DFT results

## CH3CH2OH* dissociation to CH3CH2O* and H* on the Ir(111) surface with 1.9 preadsorbed EtCp ligands per nm², A = 1.61 nm²
harmonic transition-state theory on r²SCAN+rVV10//rev-vdW-DF2 results
remark: the same calculation in rev-vdW-DF2 missed its lab check on clean surfaces' barriers
log10 of the forward rate coefficient in s⁻¹ at 200 °C: 6.1
log10 of the forward rate coefficient in s⁻¹ at 300 °C: 7.0
log10 of the forward rate coefficient in s⁻¹ at 400 °C: 7.7
base-10 logarithm of the per-site reverse rate constant in s⁻¹ at 300 °C and unit coverages: 8.0

## TiTaN2 (space group I41/amd), Si on Ti's site, an ordered alloy
PBEsol on r²SCAN geometries results
remark: not checked against measurements
heat of solution of silicon (references: bulk Si and bulk Ti): 3.45 eV

## SiH3SiHSiH3 adsorbate on the silicon-terminated (110) face of Mo3Si already covered by 8.9 additional silicon atoms per square nanometer, A = 1.35 nm²
r²SCAN+rVV10//rev-vdW-DF2 results
remark: the same calculation in rev-vdW-DF2 missed its lab check on clean surfaces
formation energy ΔE_f with respect to gaseous SiH4 and H2: -1.09 eV

## amorphous In-Ga-Zn-O (In:Ga:Zn = 1:1:4), O atom (bonded to 1 In and 3 Zn; 3.20 Å from the defect) at an O vacancy (charge 0; the missing O was bonded to 4 Zn; nearest metals Zn at 1.6 Å, Zn at 1.7 Å, Zn at 1.8 Å, Zn at 1.8 Å and Ga at 3.5 Å)
DFT (r2SCAN) results
remark: not checked against measurements; a learned potential made the glass; with the core hole its sign may differ
initial-state contribution to the O 1s binding energy shift from the average over O atoms in the defect-free film: -0.07 eV
initial-state O 1s core-level shift (CLS) from the same atom's binding energy in the pristine structure: 0.04 eV

## ordered Hf0.5Zr0.5O2 (space group Pc), C–Sc complex (C_O–Sc_Hf), polar orthorhombic phase, Hf and Zr in alternate (001) planes, charge 0, spin 1/2, on the O site with 2 Hf and 1 Zr at a mean 2.11 Å, about C1 symmetry, nucleus: O with 2 Zr at 2.12 to 2.25 Å, 1 Sc at 2.14 Å and 1 Hf at 2.21 Å, 2.75 Å from the atom with the most spin
hybrid DFT (HSE06) results
remark: this charge is never the stable one
¹⁷O hyperfine coupling (A_xx + A_yy + A_zz)/3: -14.6 MHz
uniaxial hyperfine constant b of the oxygen-17 nucleus (A∥ = a + 2b): -4.82 MHz
e²qQ/h for ¹⁷O: -1.14 MHz
asymmetry of the EFG tensor: 0.82
spin density integrated over the atom's Voronoi cell: 0.033 electrons
atomic s spin population ρ_s (PAW sphere): 0.002 electrons

## hydroxylated α-Al2O3(0001) surface with 15.3 bridging OH groups per nm², Al atom (bonded to 3 H and N, and to O of the surface) of intact adsorbed AlH3(NMe3), adsorption density 0.73 nm⁻²
r²SCAN on r²SCAN+rVV10 geometries results
ground-state Bader charge of Al: 2.29 e
QTAIM charge of Al in the presence of the core hole, including the hole's charge: 2.31 e
core-hole-induced increase in the adsorbate's Bader electron count (overestimates CT): 0.20

## initially clean TiN(100) with 8.4 O atoms added per nm², recoil ejection of TiO from the surface, TiO (bridging ligands included) given a 16.47 eV kick normal to and out of the surface, 1 Ti-N, 3 Ti-O and 1 O-Ti bonds to the surface, Ti lying 0.25 Å below the top atom, 0.71 nm² lateral cell, 0 K, one MD run
r²SCAN molecular dynamics results
restoring force on the TiO group at t = 79.26 fs: 1.70 eV/Å
restoring force on the TiO group at t = 100.94 fs: 0.95 eV/Å
restoring force on the TiO group at t = 126.43 fs: 0.62 eV/Å

## vapor-phase ligand metathesis of Al(CH3)2Cl with SiH(CH3)3 giving AlH(CH3)2 and SiCl(CH3)3
ωB97X-D3(BJ) results
entropy of activation at 298 K and 1 bar (singlet pathway, from separated reactants): -183.2 J/(mol K)
zero-point vibrational energy contribution to the enthalpy of activation from separated reactants along the singlet path: 4.7 kJ/mol

## a Si vacancy with N in place of C beside it near the interface of nitrided SiO2 on the polar faces of 4H-SiC, 3.2 Å into the 4H-SiC from interface 1, the Si face, (0001), of 4H-SiC against nitrided SiO2
hybrid DFT (HSE06) results
remark: one site in one model; the defect moves or rebonds away from this site; its rebonding leaves an atom further out short of a bond
net spin moment, q = +2: 1 μ_B
largest Hirshfeld-projected spin on any one atom, an C atom, charge state +2: 0.45 μ_B

## gas-phase dissociation Hf(NMe2)3(NEtMe)⁺ → Hf(NMe2)2(NEtMe) + NMe2⁺ (rearranged)
ωB97M-V//ωB97X-D3(BJ) results
remark: not checked against measurements
dissociation energy (T = 0 K): 3.03 eV

## Hf on In's site near the interface of amorphous HfO2 on amorphous In3GaZn2O8, 3.1 Å into the amorphous In3GaZn2O8 from interface 1, at a site bonded to 5 O
HISS results
remark: one site in one model; shallow levels aren't counted
lowest-formation-energy charge state across the whole amorphous In3GaZn2O8 band gap: 1 e

## amorphous In-Ga oxide (In:Ga = 2:1), O atom (of a hydroxyl; neighbours Ga at 1.86 Å (which has 5 O), Ga at 1.96 Å (6 O); H at 1.014 Å; 1.01 Å from the defect) at an O vacancy holding two H (charge +2; as one H on metal and a hydroxyl; the missing O was bonded to 1 In and 2 Ga; nearest metals Ga at 1.8 Å, Ga at 2.0 Å, In at 2.6 Å, In at 3.3 Å and In at 3.3 Å)
LAK ΔSCF on r²SCAN geometries results
remark: a learned potential made the glass; includes a lasting rearrangement of the glass; without the cell's charged background, about 0.2 eV higher per unit of positive charge
E_B(O 1s) − ⟨E_B(O 1s, defect-free film)⟩: 1.40 eV